Simulation summary

- Re (P63/mmc), in shear on (0001) along [2-1-10], other stresses relaxed: r2SCAN (remark: in r2SCAN the structure is unstable, or nearly so, even before it's strained) strain along the plane normal under 14% shear 0.2 %, strain along the plane normal under 17.5% shear 0.2 %
- CuI (F-43m), in shear on (111) along [-1-12], other stresses relaxed: r2SCAN strain along the plane normal under 21% shear 0.6 %, strain along the plane normal under 24.5% shear 1.0 %, strain along the plane normal under 28% shear 1.6 %, strain along the plane normal under 29.8% shear 2.0 %, strain along the plane normal under 31.5% shear 2.6 %
- S2W (P63/mmc), 2H polytype, in shear on (0001) along [1-100], other stresses relaxed: r2SCAN+rVV10 strain along the plane normal under 1.4% shear 0.0 %, strain along the plane normal under 2.4% shear 0.1 %, strain along the plane normal under 3% shear 0.2 %, strain along the plane normal under 3.5% shear 0.3 %, strain along the plane normal under 4.4% shear 0.4 %, strain along the plane normal under 5.2% shear 0.6 %